Computed values

Within PBE, hexagonal Pd2Na intermetallic (space group P6_3/mmc) (under biaxial strain of -1.2% in the (0001) plane) is found to have a density of electronic states g(E) within roughly 0.4 eV on either side of the Fermi level of 0.615 states/eV per atom, an energy difference ΔE with respect to the unstrained lattice of 3.124 meV atom⁻¹ and a mean biaxial stress (tension positive) of -2.161 GPa.

orthorhombic Co3NiSi8 (cobalt nickel silicide) (space group Pmmm) (under uniaxial strain of +3% in the [001] direction, other dimensions fixed) was studied in PW91, where its density of electronic states g(E) within roughly 0.4 eV on either side of the Fermi level equals 0.295 states/eV per atom.

Within LDA, monoclinic TiMoSi4 (titanium molybdenum silicide) (space group P2/c) is found to have a density of electronic states g(E) within roughly 0.4 eV on either side of the Fermi level of 0.397 states/eV per atom.

monoclinic TaNbMo2S8 (tantalum niobium molybdenum sulfide) (space group Pm) (under uniaxial strain of -3.6% in the [010] direction, other dimensions fixed) was studied in rVV10, where its density of electronic states g(E) within roughly 0.4 eV on either side of the Fermi level equals 0.524 states/eV per atom, its energy difference ΔE with respect to the unstrained lattice equals 16.56 meV atom⁻¹ and its longitudinal stress in uniaxial tension (+) or compression (−) equals -7.877 GPa.

Within MS2, hexagonal TiMoN2 (titanium molybdenum nitride) (space group P-6) (under uniaxial strain of +2% in the [11-20] direction, other dimensions fixed) (remark: doubtful) is found to have a density of electronic states g(E) within roughly 0.4 eV on either side of the Fermi level of 0.214 states/eV per atom.

orthorhombic VRu2IrO8 (vanadium ruthenium iridium oxide) (space group Cmm2) was studied in PBE, where its density of electronic states g(E) within roughly 0.4 eV on either side of the Fermi level equals 0.503 states/eV per atom.

Within PBEsol, triclinic Sn2SiGeSe8 (space group P-1) is found to have a density of electronic states g(E) within roughly 0.4 eV on either side of the Fermi level of 0.250 states/eV per atom.

Within r²SCAN, orthorhombic W2CrO9 (tungsten chromium oxide) (space group Cmmm) is found to have a density of electronic states g(E) within roughly 0.4 eV on either side of the Fermi level of 0.196 states/eV per atom.

Within r²SCAN, tetragonal La3FeAl2O9 (lanthanum iron aluminum oxide) (space group P4/mmm) (at a pressure of 12 GPa) is found to have a density of electronic states g(E) within roughly 0.4 eV on either side of the Fermi level of 0.158 states/eV per atom and a DOS spin polarization near EF of -56.74 %.

Within rev-vdW-DF2, trigonal Ga3B3N4As2 (space group P3m1) is found to have a density of electronic states g(E) within roughly 0.4 eV on either side of the Fermi level of 0.268 states/eV per atom.

orthorhombic TaV2WO8 (tantalum vanadium tungsten oxide) (space group Cmm2) was studied in r²SCAN (remark: not the ground state), where its density of electronic states g(E) within roughly 0.4 eV on either side of the Fermi level equals 0.257 states/eV per atom, its DOS spin polarization near EF equals 86.26 % and its maximum atom-resolved spin moment equals 1.698 Bohr magnetons.

Within PBEsol, monoclinic Ta2WC3 (tantalum tungsten carbide) (space group C2/m) (under biaxial strain of +1% in the (001) plane) is found to have a density of electronic states g(E) within roughly 0.4 eV on either side of the Fermi level of 0.366 states/eV per atom, an energy difference ΔE with respect to the unstrained lattice of 4.323 meV atom⁻¹ and a mean biaxial stress (tension positive) of 6.401 GPa.

Within WC, orthorhombic Ti2NbVO8 (titanium niobium vanadium oxide) (space group Immm) is found to have a density of electronic states g(E) within roughly 0.4 eV on either side of the Fermi level of 0.358 states/eV per atom, a DOS spin polarization near EF of 72.73 % and a maximum atom-resolved spin moment of 1.304 Bohr magnetons.

L10 MnGa (space group P4/mmm) (no spin) was studied in PBE, where its density of electronic states g(E) within roughly 0.4 eV on either side of the Fermi level equals 1.712 states/eV per atom.

Within rev-vdW-DF2, orthorhombic FeSe (iron selenide) (space group Cmme) (at a pressure of 2 GPa) is found to have a density of electronic states g(E) within roughly 0.4 eV on either side of the Fermi level of 0.669 states/eV per atom and a maximum atom-resolved spin moment of 1.274 Bohr magnetons.

orthorhombic Pd4S5F3 (space group Imm2) (at a pressure of 9 GPa) was studied in PBEsol, where its density of electronic states g(E) within roughly 0.4 eV on either side of the Fermi level equals 0.601 states/eV per atom.

Within PBEsol, TaNbCo4 (space group R-3m) (+4.5% biaxial strain in the (0001) plane, other dimensions held) is found to have a density of electronic states g(E) within roughly 0.4 eV on either side of the Fermi level of 1.614 states/eV per atom, a DOS spin polarization near EF of -12.80 %, a maximum atom-resolved spin moment of 0.681 Bohr magnetons and a mean biaxial stress (tension positive) of 21.46 GPa.

monoclinic Ti7NbN8 (titanium niobium nitride) (space group C2/m) was studied in PBEsol, where its density of electronic states g(E) within roughly 0.4 eV on either side of the Fermi level equals 0.417 states/eV per atom, its arithmetic mean of the Voigt and Reuss shear moduli equals 193.7 GPa and its VRH-averaged elastic modulus E equals 479.4 GPa.

Within vdW-DF, trigonal HfZr2N3 (hafnium zirconium nitride) (space group P-3m1) (+2% (0001) biaxial strain, out-of-plane dimension fixed) is found to have a density of electronic states g(E) within roughly 0.4 eV on either side of the Fermi level of 0.342 states/eV per atom.

orthorhombic NbW2MoS8 (niobium tungsten molybdenum sulfide) (space group Pmm2) (under biaxial strain of +2% in the (010) plane) was studied in PBE+D3(BJ), where its density of electronic states g(E) within roughly 0.4 eV on either side of the Fermi level equals 0.223 states/eV per atom, its energy difference ΔE with respect to the unstrained lattice equals 11.60 meV atom⁻¹ and its mean biaxial stress (tension positive) equals 5.172 GPa.

Within LDA, orthorhombic CoCuSb6 (cobalt copper antimonide) (space group Pmn2_1) (+1.5% axial strain in the [010] direction) is found to have a density of electronic states g(E) within roughly 0.4 eV on either side of the Fermi level of 0.507 states/eV per atom, an energy difference ΔE with respect to the unstrained lattice of 1.109 meV atom⁻¹ and a longitudinal stress in uniaxial tension (+) or compression (−) of 0.970 GPa.

Within PBEsol, NbWCr2N2 (space group P4/nmm) (P4/nmm order with 50% unlike pairs) is found to have a density of electronic states g(E) within roughly 0.4 eV on either side of the Fermi level of 0.454 states/eV per atom.

Within GFN1-xTB (tight binding), monoclinic ordered Sn0.5Si4.5C (space group Cm) (under uniaxial strain of -3% in the [010] direction, other dimensions fixed) is found to have a density of electronic states g(E) within roughly 0.4 eV on either side of the Fermi level of 0.154 states/eV per atom, an energy difference ΔE with respect to the unstrained lattice of 8.766 meV atom⁻¹ and a longitudinal stress in uniaxial tension (+) or compression (−) of -5.103 GPa.

Within PW91, hexagonal LaIr3GeSi (space group P6/mmm) is found to have a density of electronic states g(E) within roughly 0.4 eV on either side of the Fermi level of 0.293 states/eV per atom.